α-cristobalite SiO2(101) with 4.9 Cl per nm², etch step (*O)3SiCl + HCl(g) + H2O(g) → (*O)2SiCl2 + *OH + H2O(g) (HCl breaking the Si-O back bond, with H2O as the proton's relay), 1.63 nm² cell by transition-state theory on HSE06-D3(BJ)//r2SCAN+rVV10 with a CCSD(T) cluster correction (remark: r2SCAN+rVV10 missed its lab check on barriers; the products lie above the transition state) -> log10 k (k in s⁻¹, reaction from the adsorbed state, 25 °C) -19.1, log10 k (k in s⁻¹, reaction from the adsorbed state, 250 °C) -6.4, log10 k (k in s⁻¹, reaction from the adsorbed state, 600 °C) 0.4